DFT results

| Compound | Space group | Theory | Position of the reflectivity dip [nm] | Reflectivity at the dip wavelength [%] |
|---|---|---|---|---|
| orthorhombic AuSb<sub>2</sub>Se | Pmmm | r2SCAN meta-GGA | 630 | 69 |
| SrCuBiSb | P4/nmm | r²SCAN+rVV10 | 480 | 21 |